With r2SCAN+rVV10, we obtain for F2 O1 Te1 (space group P41) a net spin moment of 0.00 μB/atom.
With DFT-PBE, we obtain for La5Pt2Te (space group I4/mcm) a net spin moment of 0.00 μB/atom.
Calculations on lithium tin oxide (Li4SnO4) (space group C2/m) with DFT (r2SCAN) yield a net spin moment of 0.00 μB/atom.
Calculations on strontium palladium silicide (SrPd3Si2) (space group Imma) with DFT (r2SCAN) yield a net spin moment of 0.00 μB/atom.
With r2SCANh, we obtain for sodium lithium gold oxide (Na4LiAu3O4) (space group Cm) a net spin moment of 0.00 μB/atom.
With r2SCAN+D4, we obtain for Bi2O3 (space group R-3c) a net spin moment of 0.00 μB/atom.
With r2SCAN+U, we obtain for Fe1 H1 O2 (space group I4/m) a net spin moment of 0.00 μB/atom.
Calculations on magnesium vanadium nickel antimonide (MgVNi2Sb2) (space group I-42d) with DFT-PBE yield a net spin moment of 0.00 μB/atom.